Simulation summary

## Ge4Si11C in Cm, neutral point defect v(Si) (site 7 of 11), supercell size: 32 atoms, reference: pure elements
DFT-PBEsol results
formation energy: 2.5 eV

## Ir7Zn in Fm-3m, neutral point defect Zn(Ir) (next to 12 Ir), 32-atom cell, Ir-rich growth conditions
PET-OMAD-S (machine-learned potential) results
formation energy: 0.7 eV